optB88-vdW on rev-vdW-DF2 geometries run on adsorbate-free Cu(111) surface, ordered monolayer of the carboxylic acid C11H5F17O2 (R-COOH → RCOO* + ½ H2, R = 1H,1H,2H,2H-perfluorodecyl), 3.64 molecules per nm², 2 per cell (remark: not checked against measurements; noisy by about 0.05 eV) finished: substrate workfunction (WF) before SAM deposition = 5.06 eV